Calculated properties

formula	space group	system	functional	remark	result
WFe2	P63/mmc	dilute Al solute	r2SCAN meta-GGA	it replaces Fe	heat of solution at saturation -0.12 eV; change of volume -0.3 Å³ per solute atom
Sr$_2$Rh$_3$IrSb$_4$	P$\bar{4}$m2, no. 115	(101) surface, terminated by RhSb over RhSb and RhSb	r2SCAN meta-GGA	-	work function 4.72 eV
clinoenstatite (MgSiO$_3$)	P2$_1$/c, no. 14	point defect P$_{\mathrm{Si}}$, Wyckoff position 4e (0.05, 0.16, 0.82), at the chemical potential limit most favorable to the defect	r2SCAN with HSE06 band edges	-	formation energy with Fermi level in mid gap 0.55 eV
SrMg3SiN4	I41/a	Eu on Sr's site, in the growth that favours it most	r2SCAN with HSE06 band edges	-	formation energy with Fermi level in mid gap 0.00 eV
quaternary Heusler CrFeCoGa	F$\bar{4}$3m, no. 216	(111) surface, terminated by half a layer of Fe over Ga	r2SCAN meta-GGA	-	work function 4.00 eV
Ca$_3$Al$_2$P$_4$	C2/c, no. 15	point defect Al$_{\mathrm{Ca}}$, 4e (0, 0.1, 0.25)	HSE06 hybrid DFT	-	transition level above valence band (+1/0) 1.31 eV; transition level below conduction band (+1/0) 0.62 eV; transition level above valence band (0/-1) 1.54 eV; transition level below conduction band (0/-1) 0.39 eV
Cd$_2$Ge$_2$As$_3$P	C2, no. 5	point defect Ge$_{\mathrm{Cd}}$, growth conditions giving the lowest defect formation energy	r2SCAN+rVV10 with HSE06 band edges	further charges may be stable	formation energy with Fermi level in mid gap 1.10 eV
Sc$_2$Te$_3$	Fddd, no. 70	(010) surface, terminated by Sc$_2$Te$_3$ over Sc$_2$Te$_3$	r2SCAN+rVV10	-	outer atoms move out from slab middle (Sc) -0.18 Å
CdZnS$_2$	Pmc2$_1$, no. 26	(100) surface, terminated by CdS over ZnS, from the bulk band edges	r2SCAN meta-GGA	-	electron affinity 4.02 eV
monoclinic Cu$_2$SiS$_3$	-	point defect Si$_{\mathrm{Cu}}$, lattice site 4a (0 0.09 0), growth environment most favourable for its incorporation	r2SCAN with HSE06 band edges	further charges may be stable	formation energy with Fermi level at valence band top (charge +3) 1.15 eV; formation energy with Fermi level at valence band top (charge +2) 1.55 eV; formation energy with Fermi level at valence band top (charge +1) 1.87 eV; formation energy with Fermi level at valence band top (charge 0) 3.32 eV; formation energy with Fermi level at valence band top (charge -1) 4.75 eV
Ruddlesden–Popper Na$_2$Gd$_2$Ti$_3$O$_{10}$	-	(001) surface, terminated by Na over O, from the bulk band edges	HSE06 hybrid DFT	-	electron affinity 2.07 eV
CuMn$_3$(PO$_4$)$_4$	Pm, no. 6	-	r2SCAN meta-GGA	-	energy of formation -2.12 eV per atom
InGaZnO$_4$	P2/m, no. 10	(V$_{\mathrm{O}}$ + Al$_{\mathrm{Ga}}$) complex, alloy with ordered site occupancy	PBE0	-	transition level above valence band (+2/0) 2.93 eV
RbInS2	C2/c	(110) surface, ending in 2 S over In	r2SCAN+rVV10	-	surface energy 0.50 J/m²
cubic Y2O3	Ia-3	Ca on Y's site, site 8a at 0 0 0	r2SCAN with HSE06 band edges	further charges may be stable	unpaired electrons (charge 0) 1; unpaired electrons (charge -1) 0.00
AgGeSbO$_5$	C2/c, no. 15	point defect Si$_{\mathrm{Sb}}$	r2SCAN with HSE06 band edges	further charges may be stable	transition level above valence band (0/-1) 1.20 eV; transition level below conduction band (0/-1) 0.90 eV
TlCu$_2$S$_2$	I4/mmm, no. 139	(001) surface, terminated by half a layer of Tl over S	r2SCAN meta-GGA	-	work function 3.71 eV
Zr3Ge0.5As0.5	P42/n	random alloy	r2SCAN meta-GGA	-	energy of formation -0.72 eV per atom
Ag2MgGeTe4	I-42m	(110) surface, ending in MgGeTe2 over Te, from the bulk band edges	HSE06 hybrid DFT	-	electron affinity 4.47 eV
YSc$_3$O$_6$	Ia$\bar{3}$, no. 206	(201) surface, terminated by O (out of 4 O) over Sc, ScO, O, 3 O (out of 4 O) and Y$_2$Sc$_2$	r2SCAN meta-GGA	-	filled surface states above valence top 0.66 eV; tensile surface stress averaged over directions -0.6 N/m
Cd$_2$ZnSe$_2$S	Cmc2$_1$, no. 36	Cd–Zn antisite pair, charge: 0	r2SCAN+rVV10	-	energy to exchange two nearby atoms 0.17 eV
La$_3$Cu$_3$Sb$_4$	I$\bar{4}$3d, no. 220	point defect H$_{\mathrm{i}}$	r2SCAN with HSE06 band edges	-	transition level above valence band (+1/0) 0.53 eV; transition level below conduction band (+1/0) 0.01 eV
SrGa$_2$Te$_4$	Cccm, no. 66	(001) surface, terminated by half a layer of Sr over Te, from the bulk band edges	r2SCAN+rVV10	-	electron affinity 3.39 eV
AgAlSiSe4	I-4	V on Al's site	r2SCAN+rVV10 with HSE06 band edges	-	unpaired electrons (charge +1) 1; unpaired electrons (charge 0) 2; unpaired electrons (charge -1) 3